DFT results

- asymmetric 33.6° grain boundary (-2 -13 5)/(-3 -3 2) (Σ33) in fcc Al: DFT (r2SCAN) excess volume per area 0.49 Å